r2SCAN on HSE06 geometries gives Ge on Al's site next to interstitial N in wurtzite AlN (P63mc) (charge +1, spin 1/2, about Cs symmetry, nucleus: N with 1 N at 1.34 Å, 1 Ge at 1.83 Å and 1 Al at 1.88 Å, part of the defect and with the most spin) (remark: in a test radical the isotropic part was over 25% off the all-electron value) an isotropic ¹⁴N hyperfine coupling a of 36.2 MHz and an axial ¹⁴N hyperfine coupling b (A∥ = a + 2b) of 29.9 MHz.
DFT (PBEsol) predicts that randomly placed S atoms on Al sites in NiAl (Pm-3m) (2.8 per 100 lattice sites, or 6% of the Al sites) has a root-mean-square displacement of the atoms from their lattice sites of 0.05 Å and a largest principal strain against the perfect crystal at equal volume (in any cell, uncertain by up to 2 points) of 0.3 %.